Simulation summary

formula, case, method, remark, orientationally averaged static electronic polarizability [Å³]
gaseous TeBr2, name: tellurium dibromide, ωB97M-V without VV10//ωB97X-D3(BJ), not checked against measurements, 12.7
gaseous SiH2(PMe3), name: dihydrido(trimethylphosphine)silicon, ωB97M-V without VV10//ωB97X-D3(BJ), not checked against measurements, 15.8
gaseous InMe(OH2), name: aqua(methyl)indium, ωB97M-V without VV10//ωB97X-D3(BJ), not checked against measurements, 11.6
gaseous WMe4, name: tetramethyltungsten, ωB97M-V without VV10//ωB97X-D3(BJ), not checked against measurements, 15.1
gaseous SeI2, name: selenium diiodide, ωB97M-V without VV10//ωB97X-D3(BJ), not checked against measurements, 15.0
gaseous TaF5(PH3), name: pentafluoro(phosphine)tantalum, ωB97M-V without VV10//ωB97X-D3(BJ), not checked against measurements, 10.2
gaseous ReMe, name: methylrhenium, ωB97M-V without VV10//ωB97X-D3(BJ), not checked against measurements, 11.2
gaseous Sc(OH), name: hydroxoscandium, ωB97M-V without VV10//ωB97X-D3(BJ), not checked against measurements; spin-contaminated, 15.8
gaseous SOBr2, name: thionyl bromide, ωB97M-V without VV10//ωB97X-D3(BJ), not checked against measurements, 11.1
gaseous LiF, name: lithium fluoride, ωB97M-V without VV10//ωB97X-D3(BJ), not checked against measurements, 1.50
gaseous BCl(OH)2, name: chlorodihydroxyborane, ωB97M-V without VV10//ωB97X-D3(BJ), not checked against measurements, 5.54
gaseous BCl2(NHtBu), name: (tert-butylamino)dichloroborane, ωB97M-V without VV10//ωB97X-D3(BJ), not checked against measurements, 14.9
gaseous ScFCl2, name: dichlorofluoroscandium, ωB97M-V without VV10//ωB97X-D3(BJ), not checked against measurements, 8.83
gaseous RuHCl, name: chlorohydridoruthenium, ωB97M-V without VV10//ωB97X-D3(BJ), not checked against measurements; a ground state's spin is unsure, 8.20
gaseous B(NMe3), name: (trimethylamine)boron, ωB97M-V without VV10//ωB97X-D3(BJ), not checked against measurements, 12.3
gaseous SiMe2(nPr), name: dimethyl(propyl)silicon, ωB97M-V without VV10//ωB97X-D3(BJ), not checked against measurements, 14.3
gaseous SnMe3(OiPr), name: isopropoxotrimethyltin, ωB97M-V without VV10//ωB97X-D3(BJ), not checked against measurements, 17.8
gaseous In(NH2)3, name: triamidoindium, ωB97M-V without VV10//ωB97X-D3(BJ), not checked against measurements, 9.55
gaseous Rh(iPr-amd), "name: (N,N'-diisopropylacetamidinato)rhodium", ωB97M-V without VV10//ωB97X-D3(BJ), not checked against measurements; a ground state's spin is unsure; spin-contaminated, 22.6
gaseous ZnMeF, name: fluoro(methyl)zinc, ωB97M-V without VV10//ωB97X-D3(BJ), not checked against measurements, 5.45
gaseous IrMe(CO), name: carbonyl(methyl)iridium, ωB97M-V without VV10//ωB97X-D3(BJ), not checked against measurements, 10.5
gaseous WH, name: tungsten monohydride, ωB97M-V without VV10//ωB97X-D3(BJ), not checked against measurements, 9.40
gaseous SiH(NEt2)2, name: bis(diethylamido)hydridosilicon, ωB97M-V without VV10//ωB97X-D3(BJ), not checked against measurements, 22.5
gaseous TiMeCl3, name: trichloro(methyl)titanium, ωB97M-V without VV10//ωB97X-D3(BJ), not checked against measurements, 13.9
gaseous HfF2(NH3), name: amminedifluorohafnium, ωB97M-V without VV10//ωB97X-D3(BJ), not checked against measurements; the spin-orbit correction may lower a closed shell slightly too much, 14.1
gaseous MoCl4(NCMe), name: (acetonitrile)tetrachloromolybdenum, ωB97M-V without VV10//ωB97X-D3(BJ), not checked against measurements, 20.0
gaseous C2H5, name: ethyl radical, ωB97M-V without VV10//ωB97X-D3(BJ), not checked against measurements, 4.24
gaseous AlBr3, name: aluminium tribromide, ωB97M-V without VV10//ωB97X-D3(BJ), not checked against measurements, 13.0
gaseous SiH2F(NsBu2), name: (di-sec-butylamino)fluorosilane, ωB97M-V without VV10//ωB97X-D3(BJ), not checked against measurements, 19.5
gaseous IrHF2, name: difluorohydridoiridium, ωB97M-V without VV10//ωB97X-D3(BJ), not checked against measurements, 5.62